At the binary-encounter-Bethe (BEB) theory on G0W0 levels//ωB97X-D3(BJ) level, gaseous BS (name: boron monosulfide) (remark: this method missed its lab check) shows a maximum of the total ionization cross section σ<sub>ion</sub>(E) for electron collisions of 5.67 Å².
At the binary-encounter-Bethe (BEB) theory on G0W0 levels//ωB97X-D3(BJ) level, gaseous CrCp (name: (cyclopentadienyl)chromium) (remark: not checked against measurements) shows a maximum of the total ionization cross section σ<sub>ion</sub>(E) for electron collisions of 18.0 Å² and an electron energy at which the ionization cross section peaks of 73 eV.